Calculated properties

- SnPbO3 (R3): GGA-PBEsol (remark: doubtful: the cell and its end members may not have kept one structure) excess enthalpy over a mechanical mixture of R-3 Pb2O3 and R-3 Sn2O3 5.285 meV/atom